First-principles data

| crystal | symmetry | case | theory | remark | result |
|---|---|---|---|---|---|
| iridium | - | Ir-vacancy-assisted migration of Ir-site Cu, path: the lowest for long-range travel | RPBE | - | migration barrier Em 2.21 eV |
| otherwise clean Si(001)-2×1 | - | reaction AsH* → As* + H* (decomposition of an adsorbed fragment; the group's H moves to a surface Si atom that is three or more bonds from its site) bridging neighbouring atoms of two dimers in one row (Si and Si), 2.36 nm² cell | r2SCAN+rVV10 | this method missed its lab check on barriers; the path was followed in a higher electronic state; the reference surface relaxed to a lower form | activation energy Ea 1.49 eV; barrier for the reverse reaction 2.30 eV |
| isolated yttrium adatom on an unsupported 2H-MoSe₂ monolayer | - | - | r2SCAN+rVV10 | the same atoms are lower as another defect; such values missed their lab check | E(+/0) - E_VBM 1.01 eV; E_CBM - E(+/0) 0.56 eV; (+1/0) transition level referenced to vacuum -4.57 eV; E(0/-) - E_VBM 1.83 eV; E_CBM - E(0/-) -0.25 eV; (0/-1) transition level referenced to vacuum -3.75 eV |
| molybdenum | No. 229 | Mo-site Zn impurity at the screw dislocation (b = 1/2⟨111⟩), dislocation with b = 1/2⟨111⟩ lying along ⟨111⟩, defect–image distance 8.1 Å along the line | DFT (PBEsol) | - | nearest-neighbor distance of Zn at the dislocation core 2.63 Å; q_Löwdin(Zn) at the dislocation core 1.04 e; core-centre distance of the minimum-energy site 1.6 Å; excess Voronoi cell volume at its preferred segregation site in the solute-free core 3.3 % |
| dissociative ionization of gas-phase SiF₃I by electron impact to give SiF₃⁺ + I + 2e⁻ | - | - | PBE0-D3(BJ)//ωB97X-D3(BJ) | not checked against measurements | thermodynamic threshold energy at 0 K 12.58 eV |
| Si in the symmetric tilt Σ3(112)/[11̄0] GB of fcc Rh | - | Rh-site substitution, d = 3.6 Å from the GB plane, GB area per solute 0.71 nm² | DFT (r2SCAN) | this method missed its lab check | segregation energy relative to a substitutional site in bulk Rh (negative = favorable segregation) -0.03 eV |
| VO(OiPr)3 adsorbed on α-cristobalite SiO2(101) with 4.9 single silanols per nm² | - | coverage 0.61 per nm², intact | RPBE-D3//r2SCAN+rVV10 | the same calculation in r2SCAN+rVV10 missed its lab check | adsorption energy (negative if bound) -1.24 eV |
| the Σ15 (5-12)[11-2] symmetric tilt grain boundary in diamond-cubic Ge | - | - | DFT (r2SCAN) | from thin grains and few k-points, so it can be tenths of an eV off; may depend on the cell's size | highest occupied level relative to the bulk valence band maximum -0.16 eV; lowest unoccupied state relative to the bulk CB minimum 0.11 eV |
| gas-phase reaction CH3C(CH2)NCCH2 → CH3CCH2 + CH2CN | - | - | a collision-limit estimate on ωB97M(2)//PBE0-D3(BJ) with Lindemann falloff | not checked against measurements | log10 of the upper-bound first-order rate constant (s⁻¹) at 300 °C under 100 Pa of N₂ -5.7 |
| an isolated pair of neutral Hg atoms | - | lowest electronic state found, the interaction energy over the bare nuclei's repulsion | scalar-relativistic r2SCAN | not checked against measurements | φ(r = 1.6 Å) 0.000579; φ(r = 1.8 Å) 0.000281; φ(r = 2 Å) 0.000133; φ(r = 2.2 Å) 6.02e-05; φ(r = 2.4 Å) 2.55e-05; φ(r = 2.6 Å) 9.21e-06 |
| C in place of O with additional F near the interface of amorphous SiO₂ atop amorphous InGaZnO₄ in model 2 | - | depth in a-InGaZnO₄ = 4.0 Å, relative to interface 1 | DFT (r2SCAN) | one site in one model; shallow levels aren't counted; includes a wider rearrangement of the stack | only stable charge state within the gap of amorphous InGaZnO₄ 3 e |
| amorphous InGaZnO₄ | - | O atom (of a hydroxyl; neighbours Ga at 1.96 Å (which has 5 O), Zn at 2.12 Å (4 O), In at 2.40 Å (5 O); H at 0.996 Å; 1.0 Å from the defect) at interstitial H (charge +1; as a hydroxyl; nearest metals Ga at 2.5 Å, Zn at 2.6 Å, Zn at 2.7 Å, In at 2.7 Å and Zn at 3.1 Å) | r2SCAN ΔSCF | a learned potential made the glass; without the cell's charged background, about 0.2 eV higher per unit of positive charge | ΔEB(O 1s) with respect to the pristine-film O average 1.44 eV |